| formula | case | functional | remark | isotropic ¹⁷O hyperfine coupling [MHz] | principal ¹⁷O hyperfine value (smallest in size) [MHz] | principal ¹⁷O hyperfine value (middle in size) [MHz] | principal ¹⁷O hyperfine value (largest in size) [MHz] |
|---|---|---|---|---|---|---|---|
| a-InGaO (In:Ga = 1:2) | O atom (neighbours Ga at 1.91 Å (which has 4 O), Ga at 1.92 Å (3 O), In at 2.24 Å (6 O); H at 2.28 Å; 1.93 Å from the defect) at an O vacancy with one H 3.7 Å away (charge 0; as H on metal; the missing O was bonded to 3 Ga; the metals nearest to the vacant site are Ga at 1.7 Å, In at 2.2 Å, In at 2.3 Å, In at 3.0 Å and Ga at 3.4 Å) | r2SCAN | not checked against measurements; a learned potential made the glass; this form is never the stable one in HSE06 | -76.0 | -64.0 | -65.0 | -100 |
| InGaZnO4 with an amorphous structure | O atom (neighbours Zn at 1.94 Å (which has 3 O), Ga at 1.97 Å (5 O), Zn at 2.10 Å (5 O), In at 2.20 Å (6 O); 3.04 Å from the defect) at an O vacancy with one H 3.5 Å away (charge 0; as H on metal; the missing O was bonded to 1 In, 1 Ga and 2 Zn; the metals nearest to the vacant site are Zn at 1.6 Å, Ga at 2.1 Å, Zn at 2.2 Å, Zn at 2.2 Å and Zn at 3.6 Å) | r2SCAN | not checked against measurements; a learned potential made the glass; this form is never the stable one in HSE06 | -13.7 | -7.0 | -7.2 | -26.9 |